{"formula": "CH2CHCHCCH2 adsorbed on Si-terminated PtSi(011) (axes b < a < c)", "xc": "detailed balance with unit sticking on rev-vdW-DF2", "remark": "this method missed its lab check on binding energies", "log10 k_des (s⁻¹) at 200 °C": -11.4, "log10 k_des (s⁻¹) at 300 °C": -6.2, "log10 k_des (s⁻¹) at 400 °C": -2.6}
{"formula": "NH2/NH-terminated β-Si3N4(0001) (6.0 NH2 nm⁻², 6.0 NH nm⁻²)", "case": "reaction N-H* + SiH3(NiPr2) → N-SiH3* + HNiPr2 (first ligand exchange), 1.50 nm² simulation cell", "xc": "rev-vdW-DF2//r2SCAN+rVV10", "remark": "r2SCAN+rVV10 missed its lab check on barriers", "activation energy from the adsorbed state [eV]": 1.34, "E_TS − E(separated reactants) [eV]": 0.88, "reverse barrier height with respect to the products in their adsorbed state [eV]": 1.49, "effective energy barrier including the desorption step (largest climb from any state to any later state) [eV]": 1.34}
{"formula": "amorphous In-Ga-Zn oxide (In:Ga:Zn = 1:3:6)", "case": "O atom (neighbours Ga at 1.82 Å (which has 4 O), Ga at 1.84 Å (4 O), Zn at 2.12 Å (4 O); 2.24 Å from the defect) at an O vacancy (charge +2; the missing O was bonded to 1 Ga and 3 Zn; nearest metals Zn at 1.9 Å, Zn at 2.4 Å, Ga at 2.8 Å, Zn at 3.0 Å and Zn at 3.1 Å)", "xc": "HSE06 on r2SCAN geometries", "remark": "such values missed their lab check; a learned potential made the glass", "¹⁷O quadrupole coupling C_Q (eQV_zz/h) [MHz]": 5.63, "asymmetry parameter η of the electric field gradient tensor": 0.20}
{"formula": "monoclinic ZrO2", "sg": "P21/c", "case": "Rh on Zr's site", "xc": "r2SCAN with HSE06 band edges", "remark": "such peaks were too low in GaN", "emission peak energy for radiative electron capture in charge state 0 [eV]": 2.48}
{"formula": "the gas-phase dissociation AsH(tBu) → As(tBu) + H", "xc": "CCSD(T)//ωB97X-D3(BJ)", "remark": "not checked against measurements", "ΔE_diss(0 K) [eV]": 2.89}
{"formula": "strontium-doped HfO2 in the polar Pca2_1 phase, Sr on 3.12% of cation sites with compensating V_O on 1.56% of O sites", "case": "(111)-oriented film, ε = +3% (biaxial), one Hf31SrO63 special quasirandom structure, monodomain, x1 along the long cell axis, x3 along P referenced to fluorite", "xc": "r2SCAN", "remark": "not checked against measurements", "stress-form piezoelectric constant (e31) [C/m²]": -5.84, "stress-form piezoelectric constant (e32) [C/m²]": -3.08, "stress-form piezoelectric constant (e15) [C/m²]": -0.89, "stress-form piezoelectric constant (e24) [C/m²]": 0.28}
{"formula": "AlN(10-10) with NH2 on every surface Al and H on every surface N, one per atom", "case": "reaction N-H* + WF6 → N-WF5* + HF (first ligand exchange), 0.93 nm² simulation cell", "xc": "r2SCAN+rVV10", "remark": "this method missed its lab check on barriers; other bonds change too", "activation energy from the adsorbed state [eV]": 0.92, "E_TS − E(separated reactants) [eV]": -0.52, "reverse barrier height with respect to the products in their adsorbed state [eV]": 1.04, "effective energy barrier including the desorption step (largest climb from any state to any later state) [eV]": 0.92}
{"formula": "wurtzite GaN with Y on 33.3% of the cation sites", "case": "(0001) film at +1% biaxial strain, one quasi-random Ga32Y16N48 cell, uniform polarization reversal through the layered hexagonal structure", "xc": "PBEsol", "remark": "the same calculation in r2SCAN+rVV10 missed its lab check; real films switch at far lower fields", "intrinsic coercive field from the maximum slope of the switching path, forward [MV/cm]": 23.9, "intrinsic coercive field for backward switching, from the steepest slope of the energy path [MV/cm]": 24.2}
{"formula": "the aqueous cleavage of the Si-Ge bond of Si(GeH3)(OH)2-GeH3 (a cluster model of SiGe) by water (helped by NH3)", "case": "3 further explicit waters, etchant at 1 mol/L, associative path", "xc": "PBE0-D3(BJ)/SMD//B3LYP-D4", "remark": "this method missed its lab check; ωB97M-V's barriers for Ge and SiGe are far above those from measured etch rates", "largest free energy barrier at 25 °C measured from the reactants or any preceding minimum [kJ/mol]": 57.2, "base-10 logarithm of the per-bond Eyring rate in s⁻¹ at 25 °C and an etchant concentration of 1 mol L⁻¹": 2.8}
{"formula": "amorphous-phase Al2O3", "case": "one N2 molecule", "xc": "transition-state theory on PBE0-D3(BJ) on r2SCAN+rVV10 geometries", "remark": "not checked against measurements; a learned potential made the glass; for the intact gas, which may also react with the glass; uncertain by an order of magnitude or more; a real film may be far more permeable; in some cells a lower path may be missing, or the gas is partly an ion, which semilocal DFT favours, or one of the path's saddles is unconfirmed, so the barrier may be too low, or the gas only turns or shifts at the saddle", "log10 permeability in mol/(m s Pa) at 25 °C (dilute-gas limit, median of 5 cells)": -105.0, "log10 permeability in mol/(m s Pa) at 200 °C (dilute-gas limit, median of 5 cells)": -71.9, "log10 permeability in mol/(m s Pa) at 400 °C (dilute-gas limit, median of 5 cells)": -55.1}
{"formula": "α-cristobalite SiO2(101) with 4.9 single silanols per nm²", "case": "Mo atom (in C4H13MoN2; bonded to H and 2 N, and to O of the surface) of the adsorbed product of the step O-Mo(NMe2)3* → O-MoH(NMe2)2* + MeN=CH2 (earlier: Mo(NMe2)4 binds at O-H and loses NMe2 as HNMe2), coverage 0.61 per nm²", "xc": "PBEsol ΔSCF on r2SCAN+rVV10 geometries", "remark": "not checked against measurements; not fully relaxed in its magnetic state; the product may have lower forms; less sure for a transition metal in a compound", "core-level Mo 3d5/2 binding-energy shift (relative to Mo bonded to 4 N in gaseous Mo(NMe2)4) [eV]": 1.44}
{"formula": "polar o-Hf0.5Zr0.5O2 with 6.25% of the cations replaced by Ti", "case": "-1% biaxial strain relative to the polar phase's (001) plane, lowest-energy orientation for this phase, one Hf15Zr15Ti2O64 SQS cell", "xc": "r2SCAN", "remark": "not checked against measurements", "energy referenced to the polar Pca21 film [meV per formula unit]": 0.0}
{"formula": "phosphosilicate glass (P/Si molar ratio 0.125, simulated as Si32P4O74)", "case": "reaction Si-O + H2O → Si-OH + H-O of one molecule with one Si-O bond, at one 1.65 Å bond picked for a low product, with the attacked Si bonded to 4 O, and the leaving O to 1 P and 1 Si at an angle of 130° to the bond, with the molecule beside it, before it reacts", "xc": "r2SCAN+rVV10", "remark": "the glass is a bond-switching model", "Bader charge on the attacked Si atom [e]": 3.27, "QTAIM charge of the leaving O atom [e]": -1.58, "Bader charge of the molecule-derived O [e]": -1.29, "AIM charge on the hydrogen atom being transferred [e]": 0.62}
{"formula": "the gas-phase ion-pair formation e⁻ + ZnMe(SiCl3) → Zn(SiCl3)⁺ + CH3⁻ + e⁻", "xc": "r2SCAN-D4//ωB97X-D3(BJ)", "remark": "not checked against measurements", "thermodynamic threshold energy at 0 K [eV]": 10.32}
{"formula": "a-In-Ga-O (cation ratio In:Ga = 1:2)", "case": "Ga atom (bonded to 4 O; 3.98 Å from the defect) at an O vacancy (charge 0; the missing O was bonded to 4 Ga; nearest metals Ga at 1.8 Å, Ga at 2.1 Å, Ga at 2.3 Å, Ga at 2.3 Å and Ga at 3.2 Å)", "xc": "HSE06 on r2SCAN geometries", "remark": "such values missed their lab check; a learned potential made the glass", "⁷¹Ga quadrupole coupling constant (C_Q) [MHz]": -12.8}
{"formula": "unimolecular decomposition of the isolated TaCl(NH2) cation to TaCl + NH2⁺", "xc": "ωB97M-V//ωB97X-D3(BJ)", "remark": "not checked against measurements; a ground state's spin is unsure", "0 K dissociation energy [eV]": 8.47}
{"formula": "V_O near the a-ZrO2/a-Al2O3 interface", "case": "2.0 Å from interface 2 in a-Al2O3, coordinated by 3 Al and 1 Zr", "xc": "HSE06", "remark": "one site in one model; a metastable level; includes a wider rearrangement of the stack; not converged with the cell's size; this method missed its lab check; includes rebonding", "vertical charge transition level above the VBM of amorphous ZrO2 (charge 0 → +1) [eV]": 1.36, "Franck-Condon relaxation energy in charge state +1 after the vertical transition from 0 [eV]": 2.03, "mass-weighted distortion ΔQ (+1/0) [amu^½ Å]": 16.4}
{"formula": "gas-phase dissociative ionization e⁻ + InH(OtBu) → InH + OtBu⁺ (rearranged) + 2 e⁻", "xc": "CCSD(T)//ωB97X-D3(BJ)", "remark": "not checked against measurements", "thermodynamic threshold energy at 0 K [eV]": 7.90}
{"formula": "monoclinic HfZrO4", "sg": "#7", "case": "Au(Hf), polar orthorhombic phase, Hf and Zr in alternate (001) planes, charge -1, atom: Hf with 8 O at 2.03 to 2.48 Å, 4.8 Å from the defect", "xc": "r2SCAN ΔSCF", "remark": "such values missed their lab check, which had only other elements; the frozen core may make Hf's shifts 10 to 20% too large", "Hf 4f binding energy shift with respect to the pristine bulk [eV]": -0.13, "initial-state Hf 4f binding-energy shift with respect to the pristine crystal [eV]": -0.08, "final-state contribution to the Hf 4f core-level shift relative to the perfect crystal [eV]": -0.05}
{"formula": "fluorinated (-111) face of monoclinic-phase HfO2 carrying 18.3 fluorine atoms per square nanometer", "case": "C atom (bonded to H and 2 C) of intact adsorbed hexafluoroacetylacetone (enol), areal coverage of 0.76 per square nanometer", "xc": "PBEsol ΔSCF on r2SCAN+rVV10 geometries", "remark": "not checked against measurements; the surface is metastable, as it has a lower form; a bond of the surface opens", "shift in carbon 1s binding energy from that of carbon bonded to hydrogen and 2 carbon atoms in hexafluoroacetylacetone vapour [eV]": -0.09}
{"formula": "a-Ga-Zn-O (cation ratio Ga:Zn = 1:5)", "case": "O atom (bonded to 4 Zn; 3.92 Å from the defect) at an O vacancy (charge +2; the missing O was bonded to 4 Zn; nearest metals Zn at 2.3 Å, Zn at 2.7 Å, Zn at 2.8 Å, Zn at 3.4 Å and Zn at 3.7 Å)", "xc": "r2SCAN", "remark": "such values missed their lab check; a learned potential made the glass", "¹⁷O quadrupole coupling C_Q (eQV_zz/h) [MHz]": -1.68, "asymmetry parameter η of the electric field gradient tensor": 0.87}
{"formula": "interstitial H near the interface of SiO2 on Si0.75Ge0.25(110) strained to Si", "case": "0.6 Å into the Si0.75Ge0.25 from interface 2, bonded to 1 O at charge +1, bonded to 1 Si at charge -1", "xc": "r2SCAN", "remark": "one site in one model; a metastable level in HSE06; its depth differs with its charge; the same calculation in HSE06 missed its lab check", "thermodynamic charge transition level ε(+1/0) referenced to the Si0.75Ge0.25 valence band maximum [eV]": 0.47}
{"formula": "Si-rich hydrogenated amorphous silicon nitride (a-SiN:H, 13 at.% H, Si52N56H16 supercell)", "case": "reaction Si-N + H2 → Si-H + H-N of one molecule with one Si-N bond, at one 1.79 Å bond picked for a low product, with the attacked Si bonded to 3 N and 1 Si, and the leaving N to 3 Si at angles of 111° and 128° to the bond", "xc": "r2SCAN+rVV10", "remark": "barely checked against measurements; the glass is a bond-switching model; probably about 0.2 eV too low, to judge by coupled cluster on molecules", "transition state energy E_TS (referenced to the free gas and pristine glass) [eV]": 1.85, "activation energy relative to the molecule's lowest-energy state next to the bond [eV]": 1.69}
{"formula": "CH3NH adsorbed on the Co/Si-terminated CoSi2(110) surface", "xc": "optB88-vdW//rev-vdW-DF2", "remark": "the same calculation in rev-vdW-DF2 missed its lab check", "formation energy (gas-phase references: CH4, NH3, H2) [eV]": -0.31}
{"formula": "reaction Al(CH3CH(CH2)CH3)* + H* → Al* + CH3CH(CH3)CH3* on Al-terminated Al3Ti(110)", "xc": "rev-vdW-DF2", "remark": "this method puts whole depositions too far uphill", "energy change of the surface reaction, each species adsorbed on its own [eV]": -0.05}
{"formula": "gas-phase reaction SnCl3(StBu) → SnCl3(SH) + Me2C=CH2", "xc": "ωB97M(2)//PBE0-D3(BJ)", "remark": "not checked against measurements", "enthalpy of activation at 298 K (one step) [kJ/mol]": 185.0}
{"formula": "NH2 on unpassivated, bare Ti(0001)", "case": "intact molecule, surface coverage 0.84 nm^-2", "xc": "r2SCAN+rVV10", "remark": "the slab's magnetism is unchecked; the slab's magnetism is probably much exaggerated; at best metastable, as a reacted form is lower in r2SCAN+rVV10", "shortest N_ads–Ti_surf bond distance [Å]": 2.16, "largest N-H bond length change upon adsorption [Å]": -0.001}
{"formula": "indium-doped HfO2 in the polar Pca2_1 phase, In on 12.5% of cation sites with compensating V_O on 3.12% of O sites", "case": "fully relaxed, one Hf28In4O62 SQS, uniform switching through the tetragonal P4_2/nmc structure", "xc": "HSE06 on r2SCAN+rVV10 geometries", "remark": "not checked against measurements; the tetragonal structure is no minimum here, so the path may pass by others", "transition-state energy for polarization switching, relative to the initial polar state [meV per formula unit]": 62.7}
{"formula": "yttrium-doped ZrO2 in the polar Pca2_1 phase, Y on 12.5% of cation sites with compensating V_O on 3.12% of O sites", "case": "stress-free, Zr28Y4O62 SQS supercell, one configuration", "xc": "LDA", "remark": "not checked against measurements; a more distorted form of the stress-free polar phase is lower", "theoretical band gap (counting any defect levels) [eV]": 3.44}
{"formula": "reaction H2* → 2 H* on Ru(0001) precovered with 2.5 chd per nm²", "case": "1.59 nm² cell, chd: 1,3-cyclohexadiene", "xc": "rev-vdW-DF2", "remark": "not checked against measurements; an adsorbed state may be short-lived", "energy change of the surface reaction, each species adsorbed on its own [eV]": -0.73}
{"formula": "a-Ga-Zn-O (cation ratio Ga:Zn = 5:1)", "case": "Ga atom (bonded to 5 O; 2.75 Å from the defect) at an O vacancy holding one H (charge -1; as H on metal; the missing O was bonded to 3 Ga; nearest metals Ga at 1.5 Å, Ga at 1.7 Å, Ga at 2.1 Å, Ga at 3.2 Å and Ga at 3.4 Å)", "xc": "r2SCAN", "remark": "such values missed their lab check; a learned potential made the glass; metals trap two of the electrons, and in HSE06 such forms are almost never as stable as charge +1", "⁷¹Ga quadrupole coupling constant (C_Q) [MHz]": 19.0, "asymmetry parameter η of the electric field gradient tensor": 0.27}
{"formula": "amorphous InGaZnO4 of low density (5.53 g/cm³)", "case": "O atom (bonded to 1 In, 1 Ga and 1 Zn at 1.79 to 2.08 Å), defect-free, quenched sample 6", "xc": "r2SCAN", "remark": "such values missed their lab check; a learned potential made the glass", "¹⁷O quadrupole coupling C_Q (eQV_zz/h) [MHz]": 5.24, "asymmetry parameter η of the electric field gradient tensor": 0.47}